Simulation summary

compound & case & method & remark & transition-state energy relative to the separated reactants [eV] \\
\hline
methylated a-SiO$_2$ (SiOCH model) with 2.8 Si-CH$_3$ and 1.4 OH per nm² & reaction [C2H3O2]* + Ru(acac)3 → acac* + [C2H3O2]Ru(acac)2 (Ru(acac)3 = tris(acetylacetonato)ruthenium) at a full inhibitor layer of acetic acid (bound by AcOH + OH* → C2H3O2* + H2O; 0.7 per nm²), supercell area of 1.45 nm² & rev-vdW-DF2//r2SCAN+rVV10 & not checked against measurements; a higher saddle may lie on the way; an unconfirmed saddle; one patch of a glass that a learned potential made; the slab may have a lower form & 1.49 \\